Computed values

NdBi2O4Cl in P4/mmm, no. 123, at 600 K; r²SCAN; κ_lat (a axis): 3.8 W/(m K); LTC along the b-axis: 3.8 W/(m K); lattice thermal conductivity along the c axis: 0.64 W/(m K)